Calculated properties

crystal & symmetry & system & method & defect formation energy [eV] \\
\hline
Fr$_2$AgSbCl$_6$ & Fm$\bar{3}$m, cubic & neutral O interstitial, supercell size: 30 atoms, reference: pure elements & r2SCAN & 2.6 \\